Computed values

## InSbSe in Pm
r2SCAN+rVV10 and r2SCAN results
elastic modulus c46: -3.5 GPa